Calculated properties

Y3Si5-contacted silicon at a doping level of 3×10²⁰/cm³; r²SCAN; electron injection barrier 0.0840 eV; depth of the Fermi level in the slab's own bands 0.00 eV; log10 specific contact resistivity, n-type -9.34 Ω cm²